When Cs2MnS2 (Ibam, no. 72) (+2% uniaxial strain along [001]) is calculated with PET-OMat-S+D3(BJ) (machine-learned potential), the strain-induced change in total energy is 1.589 meV per atom and the uniaxial stress (+ tensile, − compressive) is 0.779 GPa.

When Mg5O7Zn2 (R-3m, no. 166) (-2.25% uniaxial strain along [11-20]) is calculated with DFT-PBEsol, the atomic volume is 9.3 Å^3/atom.

We ran GFN1-xTB (tight binding) on S8Ti2VW (Cmm2, no. 35) (remark: doubtful: it relaxed to a cell whose proportions differ from the given one's by over 8%) and found that its density of states N(E) averaged over approximately EF ± 0.4 eV is 1.359 states/eV per atom.

We ran DFT-HSE06 on Na2NbO6Ta (R3, no. 146) and found that its theoretical lowest direct bandgap is 4.054 eV.